Computed values

At the DLPNO-CCSD(T)/CBS//B3LYP-D4 plus ωB97M-V/SMD solvation level, the aqueous cleavage of the Si-Si bond of Si(BH3⁻)(SiH3)(OH)-SiH3 (a cluster model of silicon with boron) by OH⁻ (3 additional explicit water molecules, 1 M etchant, associative mechanism) (remark: this method missed its lab check; in ωB97M-V/SMD it lies below a neighboring minimum, so is no barrier from that side; continuum solvation is poor at so high a charge) shows a ΔG_TS2 (Si-Si breaking, T = 25 °C, relative to the free reactants) of 69.0 kJ mol⁻¹.
According to ωB97M-V/SMD//B3LYP-D4, the H3PO4-assisted SiF3-N(SiH3)2 + H2O reaction (aqueous Si–N cleavage, silicon nitride cluster model) (3 additional explicit water molecules, 1 M etchant, associative mechanism) (remark: this method missed its lab check; in ωB97M-V/SMD it lies below a neighboring minimum, so is no barrier from that side) has a ΔG(TS2, 2 H transfers) vs. separated reactants at 25 °C of 26.8 kJ mol⁻¹.